formula & symmetry & theory & remark & E$_f$ [eV/atom] \\
\hline
SnGeS2Se2 & C2 & PET-OMAD-S (machine-learned potential) & doubtful: it relaxed to a cell whose proportions differ from the given one's by over 8% & -0.14 \\
BaTeI & Immm, no. 71 & DFT-PBEsol & - & -1.60 \\
LuScO$_2$ & R$\bar{3}$m, no. 166 & DFT-HSE06 & - & -3.03 \\
KBeSb & P6$_3$/mmc, no. 194 & PET-OMAD-S+D3(BJ) (machine-learned potential) & - & -0.22 \\
AlGeSi$_6$ & R3, no. 146 & OFR2 & doubtful: it includes the strain energy of another functional's geometry & 0.19 \\
LiLa2CuO2Te2 & P-4m2 & DFT-PBEsol & - & -2.11 \\
TaNbSi$_2$P$_2$ & P4mm, no. 99 & PET-OMAD-S (machine-learned potential) & - & -0.76 \\
W$_3$TiC$_4$ & Cmm2, no. 35 & DFT-r2SCAN & - & -0.19 \\
Y$_4$RuZn$_3$ & P4/mmm, no. 123 & DFT-HSE06 & - & -0.44 \\
Zr2TaRu6Al3 & Cmmm & PET-OMAD-S (machine-learned potential) & - & -0.66 \\
HgInGaTe$_4$ & I$\bar{4}$, no. 82 & DFT (LDA) & doubtful: it includes the strain energy of another functional's geometry & -0.27 \\
BaTlO$_6$I & P312, no. 149 & SevenNet-0+D3(BJ) (machine-learned potential) & - & -1.29 \\
Ta$_2$AgCu & P4mm, no. 99 & DFT-HSE06 & doubtful: it includes the strain energy of another functional's geometry & 0.27 \\
LiHfPtTl & F$\bar{4}$3m, no. 216 & PET-OMAD-S (machine-learned potential) & - & -0.53 \\
potassium hexafluoroiodate & R$\bar{3}$, no. 148 & r2SCAN+D4 & - & -2.08 \\
TiVMoCu & F$\bar{4}$3m, no. 216 & MACE-MPA-0 (machine-learned potential) & - & -0.01 \\
TiRu2P2 & I4/mmm & rSCAN & - & -0.72 \\
ScRh3B2 & P6/mmm & DFT (LDA) & - & -0.66 \\
Rb$_5$Na$_3$S$_4$ & Pm, no. 6 & DFT-r2SCAN & - & -1.21 \\
Cu$_2$AgZn & P4/mmm, no. 123 & DFT-PBEsol & - & 0.00 \\
Pb4Se3Te & R-3m & DFT-HSE06 & - & -0.57 \\
InGa$_2$TeSe$_2$ & P3m1, no. 156 & r2SCAN+D3(BJ) & - & -0.56 \\
Ta2VC3 & P-3m1 & DFT-HSE06 & - & -0.65 \\
stannite Cu$_2$HgGeS$_4$ & I$\bar{4}$2m, no. 121 & PET-OMAD-S (machine-learned potential) & - & -0.34 \\
Hg$_3$In$_3$As$_2$PSe$_3$ & Cm, no. 8 & DFT-r2SCAN & - & -0.34 \\
BaTiRuAs$_2$ & I$\bar{4}$m2, no. 119 & SCAN & doubtful: it includes the strain energy of another functional's geometry & -0.96 \\
KLiMg$_2$Bi$_2$ & P4mm, no. 99 & AM05 & - & -0.38 \\
Ca$_2$Sn$_3$PbTe$_6$ & C2, no. 5 & vdW-DF3-opt1 & doubtful: it includes the strain energy of another functional's geometry & -0.79 \\
LiSr$_2$CuAs$_2$ & P$\bar{6}$m2, no. 187 & DFT-PBEsol & - & -0.91 \\
NbOClBr$_2$ & C2, no. 5 & DFT (LDA) & doubtful: it includes the strain energy of another functional's geometry & -1.82 \\
TaPt$_4$ & I4/m, no. 87 & DFT-HSE06 & - & -0.69 \\
ScAu$_4$Zn$_3$ & P4/mmm, no. 123 & r2SCAN+SOC & - & -0.42 \\